formula	system	functional	result
first-order saddle point for water cleavage of the Sn-O bond of SnF3-OSn(OH)3 (a cluster model of SnO2) in the aqueous phase	3 further explicit waters, in pure water, hydrolysis; at this point: Sn-O breaks	B3LYP-D4/C-PCM	interatomic distance r(Sn-O) for the bond to the departing group 3.239 Å; imag. freq. (abs. value) 62 cm⁻¹
the second transition state in the aqueous cleavage of the Sn-O bond of Sn(OH)2F-OSn(OH)3 (a cluster model of SnO2) by HF2⁻	3 further explicit waters, etchant at 1 mol/L, a path on which the metal first binds the new group; at this point: Sn-F forms and H transfer	B3LYP-D4/C-PCM	interatomic distance r(Sn-O) for the bond to the departing group 2.105 Å; imag. freq. (abs. value) 53 cm⁻¹; forming Sn–F bond distance 3.406 Å; entering group–reaction centre–leaving group angle 90 degrees